Simulation summary

Compound & System & Method & Remark & Result \\
\hline
conversion of adsorbed RuF5 and adsorbed AlCl3 into adsorbed AlCl3F and adsorbed RuF4 on Al/Ru-terminated RuAl(110) & - & harmonic transition-state theory on RPBE//rev-vdW-DF2 & the path may rise further; only an estimate, as no saddle converged; further bonds break past the saddle & log10 of the forward rate coefficient in s⁻¹ per surface site at 200 °C, for unit coverages of the reactants 8.6; log10 of the forward rate coefficient in s⁻¹ per surface site at 300 °C, for unit coverages of the reactants 9.3; log10 of the forward rate coefficient in s⁻¹ per surface site at 400 °C, for unit coverages of the reactants 9.8; log10 of the backward rate constant in site⁻¹ s⁻¹ at 300 °C and unit coverages -1.5 \\
dissociation step *CF3C(O)CCO → *CC(CF3)O + *CO on the (100) facet of Rh & - & harmonic transition-state theory on rev-vdW-DF2 & this method missed its lab check on barriers & log₁₀ of the forward rate constant kf (s⁻¹) at 200 °C 7.8; log₁₀ of the forward rate constant kf (s⁻¹) at 300 °C 8.7; log₁₀ of the forward rate constant kf (s⁻¹) at 400 °C 9.4; log10 of the backward rate constant in site⁻¹ s⁻¹ at 300 °C and unit coverages 1.3 \\
C2H5 + O → C2H4 + OH reaction with all species adsorbed on Ir(100) & - & harmonic transition-state theory on RPBE//rev-vdW-DF2 & a lower path, on which other bonds change too, may exist & log10 of the forward rate coefficient in s⁻¹ per surface site at 200 °C, for unit coverages of the reactants 3.3; log10 of the forward rate coefficient in s⁻¹ per surface site at 300 °C, for unit coverages of the reactants 4.7; log10 of the forward rate coefficient in s⁻¹ per surface site at 400 °C, for unit coverages of the reactants 5.8; log10 of the backward rate constant in site⁻¹ s⁻¹ at 300 °C and unit coverages 1.4 \\
*CH3N(CH2)CH2CH2N(CH3)CH3 → *CH3N(CH)CH2CH2N(CH3)CH3 + *H on Ni2Al3(10-11) (Al-terminated) & - & harmonic transition-state theory on rev-vdW-DF2 & this method missed its lab check on barriers; the barrier may be too low, as DFT didn't follow the whole path & log₁₀ of the forward rate constant kf (s⁻¹) at 200 °C 2.6; log₁₀ of the forward rate constant kf (s⁻¹) at 300 °C 4.6; log₁₀ of the forward rate constant kf (s⁻¹) at 400 °C 6.1; log10 of the backward rate constant in site⁻¹ s⁻¹ at 300 °C and unit coverages 4.2 \\
decomposition of surface-bound MoOCl4 to surface-bound MoOCl3 and Cl on Mo(321) already carrying 7.2 Cl adatoms per nm² & 1.11 nm² cell & harmonic transition-state theory on optB88-vdW//rev-vdW-DF2 & the same calculation in rev-vdW-DF2 missed its lab check on clean surfaces' barriers; an adsorbed state may be short-lived; it may split as it lands; the saddle has no imaginary mode on a rigid slab; the layer rearranges into a higher form than its reference, and a lower one may exist; may be too fast, as any rise to the separated fragments isn't counted & log₁₀ of the forward rate constant kf (s⁻¹) at 200 °C 11.9; log₁₀ of the forward rate constant kf (s⁻¹) at 300 °C 12.1; log₁₀ of the forward rate constant kf (s⁻¹) at 400 °C 12.3 \\
dissociation of adsorbed CH3OH to adsorbed CH3 and OH on the Ru(0001) surface with C2H5 preadsorbed at a coverage of 5.9 nm⁻² & 1.02 nm² cell & harmonic transition-state theory on optB88-vdW//rev-vdW-DF2 & the same calculation in rev-vdW-DF2 missed its lab check on clean surfaces' barriers; the program warned about an electronic state; a lower path, on which other bonds change too, may exist & log₁₀ of the forward rate constant kf (s⁻¹) at 200 °C -9.8; log₁₀ of the forward rate constant kf (s⁻¹) at 300 °C -6.0; log₁₀ of the forward rate constant kf (s⁻¹) at 400 °C -3.3; log10 of the backward rate constant in site⁻¹ s⁻¹ at 300 °C and unit coverages -6.4; log₁₀ of the reaction probability per gas-surface collision at 300 °C, without blocking by the layer -18.3 \\
the reaction Al(C2H5)2(Cp)* → Al(C2H5)2* + (Cp)* on Al-terminated NiAl(100) & - & harmonic transition-state theory on rev-vdW-DF2 & this method missed its lab check on barriers; an adsorbate's ring lies on the surface, and has nearly left its metal; no saddle was found on the path & log₁₀ of the forward rate constant kf (s⁻¹) at 200 °C 11.3; log₁₀ of the forward rate constant kf (s⁻¹) at 300 °C 12.0; log₁₀ of the forward rate constant kf (s⁻¹) at 400 °C 12.4 \\
the reaction Al(CH3CH(CH2)CH3)Cl* → Al(CH3CH(CH2)CH3)* + Cl* on Al-terminated D023-ZrAl3(110) & - & harmonic transition-state theory on rev-vdW-DF2 & this method missed its lab check on barriers & log₁₀ of the forward rate constant kf (s⁻¹) at 200 °C 11.1; log₁₀ of the forward rate constant kf (s⁻¹) at 300 °C 11.4; log₁₀ of the forward rate constant kf (s⁻¹) at 400 °C 11.6; log10 of the backward rate constant in site⁻¹ s⁻¹ at 300 °C and unit coverages 11.7 \\
reaction iPr-amd* → CH3CH(CH3)NCCH3* + CH3CH(CH3)N* on Al/Cu-terminated η2-CuAl(001) (axes b < c < a) & iPr-amd: N,N'-diisopropylacetamidinate & harmonic transition-state theory on RPBE//rev-vdW-DF2 & - & log₁₀ of the forward rate constant kf (s⁻¹) at 200 °C -1.9; log₁₀ of the forward rate constant kf (s⁻¹) at 300 °C 0.6; log₁₀ of the forward rate constant kf (s⁻¹) at 400 °C 2.3; log10 of the backward rate constant in site⁻¹ s⁻¹ at 300 °C and unit coverages 0.3 \\
dissociation of adsorbed AlH(CH3)2 into adsorbed AlH(CH3) and CH3 on the Al-terminated θ-CuAl2(001) surface bearing 2.2 hfac per nm² & 1.83 nm² cell, hfac: hexafluoroacetylacetonate & harmonic transition-state theory on rev-vdW-DF2 & this method missed its lab check on clean surfaces' barriers; the layer rearranges into a lower form than its reference; counts from the reactant's rearranged layer; the search may have missed a lower arrangement of the layer & log₁₀ of the forward rate constant kf (s⁻¹) at 200 °C 9.8; log₁₀ of the forward rate constant kf (s⁻¹) at 300 °C 10.3; log₁₀ of the forward rate constant kf (s⁻¹) at 400 °C 10.7 \\
reaction cyclo[CCHCHCHCH]* → CHCHCHCCH* on Co/Si-terminated CoSi2(110) & - & harmonic transition-state theory on RPBE//rev-vdW-DF2 & the saddle is mainly another motion than the bond's breaking & log₁₀ of the forward rate constant kf (s⁻¹) at 200 °C 0.1; log₁₀ of the forward rate constant kf (s⁻¹) at 300 °C 2.3; log₁₀ of the forward rate constant kf (s⁻¹) at 400 °C 3.9; log10(k_rev/s⁻¹) at 300 °C 0.2 \\
the reaction Hf(NH3)CpCl* → Hf(NH2)CpCl* + H* on Hf/N-terminated HfN(100) & - & harmonic transition-state theory on rev-vdW-DF2 & this method missed its lab check on barriers; the barrier may be too low, as DFT didn't follow the whole path & log₁₀ of the forward rate constant kf (s⁻¹) at 200 °C 7.3; log₁₀ of the forward rate constant kf (s⁻¹) at 300 °C 8.3; log₁₀ of the forward rate constant kf (s⁻¹) at 400 °C 9.0; log10 of the backward rate constant in site⁻¹ s⁻¹ at 300 °C and unit coverages -7.6 \\